Simulation summary

bare Ru(0001) surface relative to amorphous SiO2 with 4.1 OH nm⁻², initial uptake of tricarbonyl(2,3-dimethylbutadiene)ruthenium after the inhibitor butylphosphonic acid (100 Pa; a full layer wherever it stays), precursor pressure at the surface 10 Pa by transition-state theory on rev-vdW-DF2//r2SCAN+rVV10 (no better than guessing on published processes) (remark: this method missed its lab check on sticking probabilities; first steps on ideal surfaces, not a film's selectivity; one patch of a glass that a learned potential made; the slab has a lower form; this approach missed its lab check on selectivity; uptake on Ru(0001) is rough; uptake on SiO2 may be too high) => log10 of the uptake rate ratio of Ru(0001) to SiO2 at 150 °C -55.1, log10 of the uptake rate ratio of Ru(0001) to SiO2 at 250 °C -44.9